crystal, system, functional, ground-state q_Bader(N) [e], change in N Bader charge relative to the perfect crystal [e]
β-silicon nitride, "O_i–C_Si complex, charge -2, atom: N with 1 C at 1.43 Å and 2 Si at 1.77 to 1.79 Å, 1.4 Å from the defect", r²SCAN, -1.85, 0.46